Within r2SCAN meta-GGA, InGa₆Al₅O₁₈ (P3) is found to have a formation energy of -2.53 eV per atom.
KRhGa2 (P4/nmm) was studied in r²SCAN+rVV10, where its formation energy equals -0.27 eV per atom.
MgIr₃GeSb (Pnma) (NM calculation) was studied in r2SCAN meta-GGA, where its formation energy equals -0.23 eV per atom.
Within HSEsol, AgHg2Nb3O10 (P3m1) is found to have a formation energy of -1.92 eV per atom.